DFT results

Formula	Space group	Theory	States at the Fermi level [per eV per atom]
trigonal Pt$_2$Y$_3$	#164	r²SCAN	0.46
hexagonal Mo$_3$RbS$_3$	#176	r²SCAN	0.007
Ca3Pt4In7	C2/m	r²SCAN	0.38
monoclinic AgOsTh$_2$	#11	r²SCAN	0.61
monoclinic Ga$_2$In$_4$Mg$_3$	#15	r²SCAN	0.38
Co6TmGe6	P6/mmm, no. 191	r²SCAN	0.23
tetragonal Pd$_2$EuSi$_2$	#139	r²SCAN	0.76
hexagonal ordered Zr$_2$Sn$_{0.5}$Si$_{0.5}$C	#187	r²SCAN	0.31
rhombohedral Y$_6$Se$_2$S$_3$	#166	r²SCAN	0.51
SrHf3As4	P63/mmc	r²SCAN	0.29
trigonal RhGdI	#164	r²SCAN+rVV10	0.11
tetragonal FeMnCaC$_2$	#119	r²SCAN	0.44
tetragonal Au$_2$Pt	#139	r²SCAN	0.40
In7Ga5	Pmm2	r²SCAN	0.42
orthorhombic Ir$_6$TiMg$_5$	#71	r²SCAN	0.34
triclinic SnCu$_2$KF$_8$	#2	r²SCAN+U	0.38
orthorhombic Al$_6$Co	#63	r²SCAN	0.42
orthorhombic Sn$_4$Ca$_3$	#71	r²SCAN	0.38
NbFeSn	F-43m	r²SCAN	0.34
Ag7Te3S	Cm	r²SCAN	0.38
ZrFeGa	Imma	r²SCAN	0.59
orthorhombic Al$_3$Rh$_2$CoZr$_2$Hf	#38	r²SCAN	0.51
hexagonal MgSc$_2$C	#194	r²SCAN	0.37
CaAu2Zn2Ga2	R-3m	r²SCAN	0.31